DFT results

## rhombohedral Ra2NBr (R-3m)
r²SCAN+rVV10 results
me* (∥ ab): 0.24 mₑ
electron effective mass along [001]: 0.26 mₑ

## triclinic Pu4AgO12 (P-1)
r²SCAN+U results
calculated direct band gap: 0.88 eV
calculated band gap in the presence of spin-orbit coupling: 0.62 eV

## cubic BiZnPt (F-43m)
r2SCAN results
imaginary part of the dielectric constant due to interband transitions at 3 eV: 19
imaginary part of the dielectric constant due to interband transitions at 5 eV: 6.1

## monoclinic Cs3AsO3S (P2_1/m)
r²SCAN+rVV10 results
effective electron mass at 2° to the [10−1] direction: 0.34 mₑ
electron effective mass along [010]: 0.55 mₑ
effective electron mass at 17° to the [101] direction: 0.57 mₑ

## monoclinic Ga2InSr8 (C2/m)
r2SCAN results
elastic constant C44: 16.8 GPa
elastic constant C55: 6.9 GPa
elastic constant C66: 17.0 GPa
elastic constant C15: -3.5 GPa
elastic constant C25: -0.5 GPa
elastic constant C35: -1.1 GPa

## In2Hf3S6 (C2/m)
r2SCAN results
imaginary part of the dielectric constant due to interband transitions at 3 eV: 11
imaginary part of the dielectric constant due to interband transitions at 5 eV: 5.7

## monoclinic Sc2AcNa3Te6 (C2/m)
r²SCAN+rVV10 results
formation energy per atom: -1.46 eV/atom

## monoclinic CsN3S2O4 (P2_1/c)
r2SCAN results
elastic constant C11: 18.6 GPa
elastic constant C12: 8.4 GPa
elastic constant C13: 9.3 GPa
elastic constant C22: 21.2 GPa
elastic constant C23: 8.0 GPa
elastic constant C33: 18.6 GPa

## orthorhombic GaDy3O6 (Cmc2_1)
r2SCAN results
hole effective mass along the c axis: 0.82 mₑ
hole effective mass along the b axis: 8.7 mₑ
hole effective mass along a: 12 mₑ

## monoclinic Sn7Zn2Ca3 (P2/m)
r2SCAN results
DOS at the Fermi level: 0.35 per eV per atom

## triclinic C18H24N4O8S2 (P-1)
r²SCAN+rVV10 shifted to the HSE06 gap results
direct optical absorption onset E_onset at 1 μm⁻¹: 4.09 eV
calculated excess of the optical onset over the energy gap: 0.03 eV
direct optical absorption onset E_onset at 10 μm⁻¹: 4.09 eV
direct absorption coefficient at 589 nm: 0.00 per μm
ideal PCE at 0.5 μm absorber thickness (direct transitions only): 0.0 %

## CrPd5Cu2 (Pbam)
r2SCAN results
formation energy per atom: -0.12 eV/atom

## rhombohedral PaCsTe2 (R-3m)
HSE06 results
calculated bandgap: 0.00 eV

## C8H2Ni2O6 (R-3)
r²SCAN+rVV10 shifted to the HSE06 gap results
index of refraction at 589 nm for light polarized perpendicular to the c-axis: 1.50
real part of the refractive index for E ∥ c at 589 nm: 1.63

## tetragonal InAg4Ba5 (P4/mmm)
r2SCAN results
real part of the dielectric constant at a wavelength of 633 nm: 1.2
absorptive part ε2 of the complex permittivity for 633 nm light: 6.1

## monoclinic SnSiP2O8 (C2/m)
r²SCAN shifted to the HSE06 gap results
index of refraction for a-polarized light (589 nm): 1.82
real part of the refractive index for E ∥ b at 589 nm: 1.83
real part of the refractive index for E ∥ c at 589 nm: 1.86

## cubic CoMnTi2 (Fm-3m)
r2SCAN results
net magnetic moment μ: 0.00 μ_B/atom

## Cs2Zn3O4 (Ibam)
HSE06 results
calculated direct band gap: 3.72 eV
calculated band gap in the presence of spin-orbit coupling: 3.72 eV

## tetragonal Rh12FeMn3 (P4/mmm)
r2SCAN results
Mn 3d contribution to N(EF) in states per eV per Mn atom: 0.49
Fe 3d contribution to N(EF) in states per eV per Fe atom: 0.35
Rh 4d contribution to N(EF) in states per eV per Rh atom: 1.00

## Ag2Zn3 (I4/mmm)
r2SCAN results
bulk modulus B: 104 GPa

## NiRhPt6 (P4/mmm)
r2SCAN results
ωp: 6.14 eV
square root of the mean-square Fermi velocity: 4.34 ×10⁵ m/s
ρ0λ product: 6.52 ×10⁻¹⁶ Ω m²
ωp,min: 5.64 eV
largest intraband plasma frequency: 6.37 eV
product of bulk resistivity and mean free path (ρ0λ) along the optimal axis: 6.08 ×10⁻¹⁶ Ω m²

## monoclinic TlGdC2O6 (C2/c)
r2SCAN results
NN C–O separation: 1.26 Å
NN Gd–O separation: 2.32 Å
NN Tl–O separation: 2.85 Å

## rhombohedral RhNi2La (R-3m)
r2SCAN results
mean Bader atomic volume of lanthanum: 19.4 Å^3
mean Bader atomic volume of nickel: 13.8 Å^3
mean Bader atomic volume of rhodium: 17.4 Å^3

## tetragonal AgCu4Sr2Sb3 (P-4m2), Mössbauer signal from 121Sb nuclei
r2SCAN results
mean isomer shift δ with respect to InSb: 1.50 mm/s